RPBE on rescaled r2SCAN geometries run on ZrSi2 (zirconium disilicide) (Cmcm), F at a vacancy trap on the Zr sublattice (remark: not checked against measurements) finished: log10 of the vacancy concentration per host atom required to trap 50% of the F at 100 °C = -19.2, log10 of the vacancy concentration per host atom required to trap 50% of the F at 400 °C = -11.0, log10 of the vacancy concentration per host atom required to trap 50% of the F at 800 °C = -7.2
PBEsol on rescaled r2SCAN geometries run on Nb4N3 (I4/mmm), F at a vacancy trap on the N sublattice, the lowest of the inequivalent N sites (remark: not checked against measurements; the lowest interstitial has a host atom off its site, which may take a high barrier to reach) finished: log10 of the vacancy concentration per host atom required to trap 50% of the F at 100 °C = -13.0, log10 of the vacancy concentration per host atom required to trap 50% of the F at 400 °C = -7.1, log10 of the vacancy concentration per host atom required to trap 50% of the F at 800 °C = -4.4
RPBE on rescaled r2SCAN geometries run on Hf (hafnium) (P63/mmc), bound vacancy–fluorine pair (remark: not checked against measurements) finished: log10 of the vacancy concentration per host atom required to trap 50% of the F at 100 °C = -12.5, log10 of the vacancy concentration per host atom required to trap 50% of the F at 400 °C = -7.3, log10 of the vacancy concentration per host atom required to trap 50% of the F at 800 °C = -4.9
r2SCAN run on Ti2AlN (P63/mmc), F at a vacancy trap on the N sublattice (remark: not checked against measurements) finished: log10 of the vacancy concentration per host atom required to trap 50% of the F at 100 °C = -15.4, log10 of the vacancy concentration per host atom required to trap 50% of the F at 400 °C = -8.7, log10 of the vacancy concentration per host atom required to trap 50% of the F at 800 °C = -5.6